r2SCAN predicts that Co2SnGe (001) (P2_1/c) (5.4 Å slab) (remark: doubtful) has a work function φ of 4.51 eV.
HSE06 gives Al substituting for Ni in CaNi4Ga8 (C2/m) (1 in 8) a substitutional energy of 0.97 eV.
HSE06 predicts that Bi substituting for Ta in L12 TaIr3 (Pm-3m) (1 in 8) has a substitutional energy of 4.41 eV.
r2SCAN gives a neutral Rh-site vacancy (5-fold site) in La2Rh3GaSi4 (P-4m2) (30-atom host supercell, chemical potentials taken from the elemental phases) an E_f of 2.42 eV.
HSE06 gives Na substituting for Pd in delafossite PdCoO2 (R-3m) (1 in 7) a density of states within about 0.4 eV of the Fermi energy of 0.044 states/eV per atom.
PET-OMat-S (machine-learned potential) predicts that LaY4Al2 (R-3m) has an elastic stiffness c44 of 25.42 GPa, a Poisson's ratio (Hill) of 0.267, a polycrystalline longitudinal sound velocity of 4.186 km s⁻¹, a polycrystalline shear wave velocity of 2.360 km s⁻¹ and a Θ_D (elastic) of 256.7 K.
TPSS gives TlP5 (Pmc2_1) (remark: doubtful: it includes the strain energy of another functional's geometry) a formation energy per atom of -0.04 eV atom⁻¹.
HSE06 gives Sb-site Si in In4P2AsSb (P-4m2) (1/4 substitution) a theoretical energy separation between the highest filled and lowest empty states of 0.000 eV.
vdW-DF2 predicts that Ni5O8 (100) (C2/m) (9.0 Å slab) (remark: not the ground state; doubtful: it includes the strain energy of another functional's geometry) has an E_surf of 0.83 J m-2.
HSE06+D3(BJ) gives VSn2TaTe2Se6 (Pm) a net magnetization of 0.18 Bohr magnetons per atom.
PBEsol+D3(BJ) gives AlInGa2As4 (P-42m) (remark: doubtful: it includes the strain energy of another functional's geometry) a ΔH_mix relative to AlGa3As4 (P-43m) and AlIn3As4 (P-43m) of 11.95 meV atom⁻¹.
r²SCAN+D3(BJ) predicts that NbWSnS6 (Cm) has a formation energy per atom of -0.76 eV atom⁻¹.